First-principles data

r2SCAN run on Cu6ZnGe (space group P-6m2) finished: quadrupole coupling size (Ge) = 3.63 MHz, highest NQR line (Ge) = 0.605 MHz
r2SCAN run on hexagonal ScTiSnN (space group #186) finished: quadrupole coupling size (Ti) = 5.90 MHz, highest NQR line (Ti) = 1.26 MHz, field gradient Vzz (Sn) = -29.7 ×10²¹ V/m², field gradient's asymmetry (Sn) = 0.00, field gradient Vzz (N) = -0.25 ×10²¹ V/m², field gradient's asymmetry (N) = 0.00
r2SCAN run on La2MgPtO6 (space group R-3) finished: quadrupole coupling size (Mg) = 1.82 MHz, highest NQR line (Mg) = 0.547 MHz, field gradient Vzz (O) = 10.4 ×10²¹ V/m², field gradient's asymmetry (O) = 0.19, quadrupole coupling size (O) = 6.45 MHz, highest NQR line (O) = 1.92 MHz
r2SCAN run on Cu6Zn8Ga (space group R-3) finished: quadrupole coupling size (Ga) = 52.9 MHz, highest NQR line (Ga) = 26.4 MHz
r2SCAN run on Y4GeAs2S (space group P2/m) finished: quadrupole coupling size (S) = 2.01 MHz, highest NQR line (S) = 1.07 MHz
r2SCAN run on tetragonal HfZrMnRu (space group #99) finished: quadrupole coupling size (Zr) = 4.69 MHz, highest NQR line (Zr) = 1.41 MHz, field gradient Vzz (Mn) = 0.03 ×10²¹ V/m², field gradient Vzz (Ru) = 1.58 ×10²¹ V/m², field gradient's asymmetry (Ru) = 0.00, quadrupole coupling size (Ru) = 17.5 MHz
r2SCAN+rVV10 run on triclinic C15H10ClFO2S (space group #2) finished: quadrupole coupling size (Cl) = 68.4 MHz, highest NQR line (Cl) = 34.3 MHz, field gradient Vzz (F) = 27.4 ×10²¹ V/m², field gradient's asymmetry (F) = 0.15
r2SCAN run on tetragonal HfZrPdAg (space group #99) finished: quadrupole coupling size (Zr) = 15.6 MHz, highest NQR line (Zr) = 4.67 MHz, field gradient Vzz (Pd) = -8.43 ×10²¹ V/m², field gradient's asymmetry (Pd) = 0.00, quadrupole coupling size (Pd) = 135 MHz, highest NQR line (Pd) = 40.4 MHz
r2SCAN run on monoclinic NaGeSbO5 (space group #15) finished: quadrupole coupling size (Ge) = 11.4 MHz, highest NQR line (Ge) = 1.88 MHz, field gradient Vzz (Sb) = -7.53 ×10²¹ V/m², field gradient's asymmetry (Sb) = 0.56, quadrupole coupling size (Sb) = 98.8 MHz, highest NQR line (Sb) = 28.1 MHz
r2SCAN run on Ba2Cu2CoO2S2 (space group I4/mmm) finished: quadrupole coupling size (S) = 1.66 MHz, highest NQR line (S) = 0.952 MHz
r2SCAN run on tetragonal PdCuAs (space group #107) finished: quadrupole coupling size (As) = 46.4 MHz, highest NQR line (As) = 23.2 MHz
r2SCAN run on cubic Ta3Ga2C (space group #213) finished: quadrupole coupling size (Ga) = 20.6 MHz, highest NQR line (Ga) = 10.3 MHz, field gradient Vzz (C) = -0.86 ×10²¹ V/m², field gradient's asymmetry (C) = 0.00
r2SCAN+rVV10 run on monoclinic Y6Ge2SbTe3 (space group #12) finished: quadrupole coupling size (Sb) = 21.9 MHz, highest NQR line (Sb) = 6.23 MHz
r2SCAN+rVV10 run on orthorhombic BaAlBi2 (space group #63) finished: quadrupole coupling size (Al) = 3.51 MHz, highest NQR line (Al) = 1.05 MHz
r2SCAN+rVV10 run on C8H24Cl2S2Sb2Sn (space group P21/c) finished: quadrupole coupling size (Cl) = 18.3 MHz, highest NQR line (Cl) = 9.23 MHz
r2SCAN+rVV10 run on tetragonal Sr2CoN (space group #123) finished: quadrupole coupling size (Co) = 2.67 MHz, highest NQR line (Co) = 0.564 MHz, field gradient Vzz (N) = -2.60 ×10²¹ V/m², field gradient's asymmetry (N) = 0.00, quadrupole coupling size (N) = 1.29 MHz, highest NQR line (N) = 0.965 MHz
r2SCAN run on tetragonal Zr2Ni2Al (space group #127) finished: quadrupole coupling size (Ni) = 27.5 MHz, highest NQR line (Ni) = 13.8 MHz, field gradient Vzz (Al) = 1.97 ×10²¹ V/m², field gradient's asymmetry (Al) = 0.00, quadrupole coupling size (Al) = 6.98 MHz, highest NQR line (Al) = 2.09 MHz
r2SCAN run on tetragonal V2MoRh (space group #123) finished: quadrupole coupling size (Mo) = 4.22 MHz, highest NQR line (Mo) = 1.27 MHz, field gradient Vzz (Rh) = 8.30 ×10²¹ V/m², field gradient's asymmetry (Rh) = 0.00
r2SCAN+rVV10 run on orthorhombic PbYCuTe3 (space group #63) finished: quadrupole coupling size (Cu) = 4.12 MHz, highest NQR line (Cu) = 2.07 MHz
r2SCAN run on monoclinic NbSbO5 (space group #15) finished: quadrupole coupling size (Sb) = 118 MHz, highest NQR line (Sb) = 32.8 MHz
r2SCAN run on Li8SbS6 (space group R-3) finished: quadrupole coupling size (S) = 16.8 MHz, highest NQR line (S) = 8.44 MHz
r2SCAN+U+rVV10 run on triclinic Co2MnO6 (space group #2) finished: quadrupole coupling size (Mn) = 17.2 MHz, highest NQR line (Mn) = 4.86 MHz
r2SCAN run on tetragonal Ba2Ag3Au4In (space group #115) finished: quadrupole coupling size (In) = 70.9 MHz, highest NQR line (In) = 11.8 MHz
r2SCAN+U run on monoclinic Sr2ScUO6 (space group #14) finished: quadrupole coupling size (Sc) = 2.68 MHz, highest NQR line (Sc) = 0.568 MHz